| crystal | case | theory | remark | result |
|---|---|---|---|---|
| a-In-Zn-O (cation ratio In:Zn = 1:5) | Zn atom (bonded to 4 O; 3.93 Å from the defect) at an O vacancy (charge +2; the missing O was bonded to 4 Zn; nearest metals Zn at 2.0 Å, Zn at 2.1 Å, Zn at 2.3 Å, Zn at 2.5 Å and Zn at 3.3 Å) | LAK on r2SCAN geometries | such values missed their lab check; a learned potential made the glass; includes a lasting rearrangement of the glass | quadrupole coupling C_Q of ⁶⁷Zn -27.1 MHz |
| reaction SiH3CH3* → CH3* + SiH3* on Si-terminated C54-TiSi2(111) precovered with 5.9 I per nm² | 1.36 nm² surface supercell | harmonic transition-state theory on r2SCAN+rVV10//rev-vdW-DF2 | the same calculation in rev-vdW-DF2 missed its lab check on clean surfaces' barriers; the layer has a lower arrangement that the search missed; DFT didn't follow the whole path | log10 of the forward rate constant in s⁻¹ (200 °C) -7.1; log10 of the forward rate constant in s⁻¹ (300 °C) -4.1; log10 of the forward rate constant in s⁻¹ (400 °C) -2.1; log10 of the reaction probability per collision from the gas (300 °C, if the layer doesn't block it) -16.8 |